First-principles data

Within LDA, BaNbO<sub>3</sub> (P6<sub>3</sub>/mmc) is found to have an E<sub>f</sub> of -3.21 eV atom⁻¹.
Within GGA-PBE, VCo2NiSi2 (P21/m) (remark: doubtful: it includes the strain energy of another functional's geometry) is found to have an E<sub>f</sub> of -0.48 eV atom⁻¹.
Within r²SCAN, Y<sub>2</sub>ScInN<sub>4</sub> (C2/m) (remark: doubtful: it includes the strain energy of another functional's geometry) is found to have an E<sub>f</sub> of -1.51 eV atom⁻¹.
A nanosheet of Sn<sub>4</sub>S<sub>3</sub>O was studied in GGA-PBE (remark: doubtful: it includes the strain energy of another functional's geometry), where its E<sub>f</sub> equals -0.56 eV atom⁻¹.